First-principles data

WV3Ti2 (R-3m); HSE06; DOS within ~0.4 eV of EF 1.263 states/eV per atom
Ti2AlN (P63/mmc), Mo substituting for Al, 1 in 8; PBEsol; DOS within ~0.4 eV of EF 0.492 states/eV per atom